Al2O3 on (0001)-oriented GaN, O atom (bonded to 1 H at 0.99 Å and 2 Al at 1.86 to 1.87 Å; bonded to the added H; 1.3 Å into the amorphous Al2O3 from the interface at the N face (000-1) of GaN) at interstitial H (charge +1; 2.1 Å into the amorphous Al2O3 from the interface at the N face (000-1) of GaN) in a stack; PBEsol ΔSCF on HSE06 geometries (remark: atoms' shifts narrowly missed their lab check; one small model of the interface; the glass has partly ordered; includes a wider rearrangement of the stack); O 1s BE shift (reference: mean peak position inside the amorphous Al2O3, defect absent): 1.81 eV; O 1s binding energy shift due to initial-state effects, relative to the line averaged over the interior of the amorphous Al2O3 before the defect is introduced: 1.80 eV; final-state shift ΔEFS(O 1s) vs. the mean line inside a-Al2O3 without the defect: 0.01 eV